First-principles data

The band of the bend of SiH bonded to three Si (4 modes per cell) at the reacting site after the step SiH2Cl2(g) → SiH2Cl* + Cl* (at two bonded surface atoms (bare Si and bare Ge)) on Si(110) with adsorbed H covering the rest of the surface (1.3 nm² cell) was studied in DFT-PBEsol (remark: the product may have lower forms), where its harmonic freq. (intensity-weighted avg.) equals 587 1/cm. A zinc–zinc defect pair (Zn_Al–Zn_Al) in aluminum nitride (charge +1, spin 3/2, about Cs symmetry, nucleus: N with 3 Al at 1.87 to 1.91 Å and 1 Zn at 1.98 Å, 3.26 Å from the atom with the most spin, mean of 2 alike) was studied in DFT-HSE06, where its spin-up minus spin-down p occupation in the atom's PAW sphere equals 0.176 electrons. the reaction CuH* → Cu* + H* on Al/Cu-terminated θ-CuAl2(101) was studied in rev-vdW-DF2, where its r(Cu···H) of the scissile bond in the transition structure equals 2.28 Å, its magnitude of the imaginary frequency at the transition state in the rigid-slab approximation equals 207 1/cm, its net QTAIM charge on the adsorbate in the transition state equals -1.44 e and its zero-point energy correction to the forward activation energy equals -0.04 eV. Within DLPNO-CCSD(T)/CBS//B3LYP-D4 plus ωB97M-V/SMD solvation, the wet-chemical step in which aqueous HF₂⁻ breaks the Si-Cl bond on post-halogen-etch silicon (modeled as the cluster SiH(SiH₃)₂-Cl) (3 further explicit waters, etchant at 1 mol/L, associative path) (remark: this method missed its lab check; rough, as its top isn't a saddle) is found to have a Gibbs energy of activation at 25 °C taken as the largest increase from the reactants or any preceding minimum of 31.9 kJ mol⁻¹ and a log10 k (Eyring, per bond, k in s⁻¹, 25 °C, 1 M etchant) of 7.2. Within PBE0-D3(BJ)/SMD//B3LYP-D4, aqueous Si-Ge scission with HF as the etching species (SiH₂(GeH₃)-GeH₃ cluster for SiGe) (2 further explicit waters, etchant at 1 mol/L, associative path) (remark: this method missed its lab check; ωB97M-V's barriers for Ge and SiGe are far above those from measured etch rates) is found to have a Gibbs energy of activation at 25 °C taken as the largest increase from the reactants or any preceding minimum of 107.5 kJ mol⁻¹ and a log10 k (Eyring, per bond, k in s⁻¹, 25 °C, 1 M etchant) of -6.0. The band of the Si-O stretch of O bonded to Hf and Si (mixed with the Hf-O stretch of O bonded to Hf and Si; one mode per cell) at the reacting site after the step O-HfCl(OH)2* + H2O → O-Hf(OH)3* + HCl (earlier: HfCl4 binds at O-H and loses Cl as HCl, then H2O replaces the grafted group's Cl with OH, releasing HCl (twice)) on α-cristobalite SiO2(101) with 4.9 single silanols per nm² (1.6 nm² cell) was studied in r2SCAN+rVV10 (remark: the product may have lower forms), where its mean bond distance of the stretching bonds equals 1.608 Å, its interatomic force constant along the bond axis, from the Cartesian Hessian equals 26.6 eV/Å² and its relative weight of the specified vibration in the band equals 53 %. gaseous Co(vtms)(CO)(NO)⁻ (doublet, anion of: carbonyl(nitrosyl)(vinyltrimethylsilane)cobalt) was studied in ωB97X-D3(BJ), where its shortest centre–ligand Co–C bond distance equals 1.751 Å, its longest Co(center)–C(ligand) distance equals 2.041 Å, its Co–N separation equals 1.743 Å, its bond angle ∠(C–Co–N) equals 122 deg, its C-Co-vtms angle equals 108 degrees and its N-Co-vtms angle equals 129 degrees. Within DFT-r2SCAN, an In atom (bonded to 6 O; 3.40 Å from the defect) at interstitial H (charge +1; as a hydroxyl; nearest metals In at 2.5 Å, Ga at 2.6 Å, In at 2.6 Å, Ga at 2.8 Å and In at 2.8 Å) in a-InGaO (In:Ga = 2:1) (remark: such values missed their lab check, which had only other elements; a learned potential made the glass) is found to have a ¹¹⁵In NMR quadrupolar coupling parameter C_Q of -199 MHz and an electric field gradient asymmetry parameter of 0.58. cleavage of SiH₂Cl₂* into SiH₂Cl* + Cl* on a Mo₃Si(110) slab terminated by Si and pre-covered by 3.0 CO per nm² (1.35 nm² cell) was studied in rev-vdW-DF2 (remark: this method missed its lab check on clean surfaces' barriers), where its activation barrier for the back reaction starting from separately adsorbed products equals 0.36 eV, its energy of the activated complex relative to the reactant in the gas phase equals -1.14 eV and its change in transition-state energy from the clean surface, with both energies relative to the gas equals 0.11 eV. the fourth transition state in the aqueous cleavage of the Si-O bond of Si(OH)F2-OSiH3 (a cluster model of SiO2) by acid hydrolysis with H3O⁺ (6 further explicit waters, etchant at 1 mol/L, associative path; at this point: Si-O breaks) was studied in B3LYP-D4/C-PCM, where its silicon–oxygen separation along the bond to the leaving group equals 2.201 Å and its imaginary frequency magnitude equals 137 1/cm. Hf on Ga's site next to Li on Ga's site in β-Ga2O3 (C2/m) (in its lowest form at each charge) was studied in DFT-r2SCAN (remark: not checked against measurements), where its V_rel (q = +1, EF = VBM) equals 9.4 Å³ and its ΔV_rel (q = +1, EF = EC) equals 16.6 Å³. the reaction of [Zr(C₂H₅NO₂)(OH)₂(H₂O)₄]²⁺ with C₂H₅NO₂ in water to give [Zr(C₂H₄NO₂)(C₂H₅NO₂)(OH)(H₂O)₃]²⁺ and 2 H₂O (ligand, in any protonation state: glycinate) was studied in LC-ωPBE-D3(BJ)/SMD//B3LYP-D4 with no outer waters (remark: not checked against measurements, and ωB97M-V/SMD's mean absolute error on binding constants is 9.3 log units), where its log10 equilibrium constant (25 °C) equals 6.5. An O atom (bonded to 2 In and 1 Ga; to 3 In and 1 Ga without the defect; 3.93 Å from the defect) at interstitial H (charge -1; as a hydroxyl; nearest metals Zn at 2.5 Å, In at 2.7 Å, Zn at 2.7 Å, Zn at 2.8 Å and In at 3.1 Å) in amorphous InGaZnO_x (In/Ga/Zn molar ratio 2/1/3) was studied in DFT-r2SCAN (remark: not checked against measurements; a learned potential made the glass; metals trap two of the electrons, and in HSE06 such forms are almost never as stable as charge +1; includes a lasting rearrangement of the glass; without the cell's charged background, about 0.2 eV higher per unit of positive charge; with the core hole its sign may differ), where its initial-state chemical shift of the O 1s binding energy from its mean in the defect-free film equals -0.09 eV and its initial-state O 1s core-level shift (CLS) from the same atom's binding energy in the pristine structure equals -0.39 eV. SiGe (F-43m) with V on 6.25% of the Si sites (1.5×10²¹ cm⁻³) (ordered alloy, periodic array of neutral dopants, at the undoped r2SCAN lattice, no spin-orbit coupling) was studied in HSE06 on r2SCAN geometries (remark: not checked against measurements; its carriers are neither clearly free nor bound; the valence band edge is ill-defined), where its calculated V d in-gap level position (majority spin, mean) relative to the valence band maximum equals 1.09 eV, its calculated Ed,min − EV for the majority-spin V d level in the gap equals 1.09 eV, its calculated upper band edge of the in-gap V d level (majority spin) above the VB edge equals 1.09 eV, its occupation of the in-gap V d level in the majority-spin channel equals 0.0 % and its V contribution to the V d level within the band gap, majority-spin channel equals 42 %. chromium at the Σ3 (112)[11̄0] symmetric tilt grain boundary in fcc rhodium (most stable interstitial site, one solute atom per 0.71 nm²) was studied in DFT-r2SCAN (remark: this method missed its lab check), where its segregation energy relative to a substitutional site in bulk Rh (negative = favorable segregation) equals 1.51 eV. An O atom (bonded to 1 In and 3 Zn; to 1 In and 4 Zn without the defect; 2.58 Å from the defect) at an O vacancy (charge 0; the missing O was bonded to 2 In and 1 Zn; nearest metals Zn at 1.2 Å, In at 1.9 Å, In at 2.1 Å, Zn at 3.2 Å and Zn at 3.4 Å) in amorphous In-Zn oxide (In:Zn = 1:3) was studied in HSE06 on r2SCAN geometries (remark: such values missed their lab check; a learned potential made the glass), where its ¹⁷O NMR quadrupolar coupling parameter C_Q equals -1.93 MHz.